Calculated properties

compound, case, functional, remark, lower limit of log10(uptake rate on TiN(100) / uptake rate on Si3N4) at 150 °C, lower limit of log10(uptake rate on TiN(100) / uptake rate on Si3N4) at 250 °C, lower limit of log10(uptake rate on TiN(100) / uptake rate on Si3N4) at 350 °C, "upper estimate of the log10 relative uptake rate, TiN (100) versus Si3N4, at 150 °C", "upper estimate of the log10 relative uptake rate, TiN (100) versus Si3N4, at 250 °C", "upper estimate of the log10 relative uptake rate, TiN (100) versus Si3N4, at 350 °C"
bare TiN(100) versus amorphous Si3N4 with 4.3 NH2 and 4.3 NH per nm², "initial uptake of (benzene)(1,3-cyclohexadiene)ruthenium with no inhibitor, precursor at 10 Pa", transition-state theory on rev-vdW-DF2//r2SCAN+rVV10 (no better than guessing on published processes), "this method missed its lab check on sticking probabilities; first steps on ideal surfaces, not a film's selectivity; one patch of a glass that a learned potential made; the limits are for a further step that takes 1 s or no time; the slab has a lower form; this approach missed its lab check on selectivity; uptake on Si3N4 may be too low; uptake on TiN(100) may be too high", 16.0, 13.8, 12.1, 21.7, 21.2, 19.5